With r²SCAN+rVV10, we obtain for the reaction OH* + Si(nBu)(OH)3 → C4H11O3Si* + H2O (Si(nBu)(OH)3 = butyltrihydroxysilane) on a-SiO2 with an OH site density of 4.1 sites/nm² (supercell area of 1.45 nm²) (remark: one patch of a glass that a learned potential made; the reference surface relaxed to a lower form; the slab has a lower form) a Si–O separation at the saddle point for the bond that forms of 1.79 Å, a H-O distance at the transition state (a bond that the reaction forms, shorter of two) of 1.17 Å, a H-O distance at the transition state (a bond that the reaction forms, longer of two) of 1.38 Å, an O-H interatomic distance at the TS geometry (shorter of two bonds broken in the reaction) of 1.10 Å, an oxygen–hydrogen distance in the transition state for the longer of the two such bonds broken in the reaction of 1.22 Å and a d_TS(Si–O) of the bond cleaved in the reaction of 1.78 Å.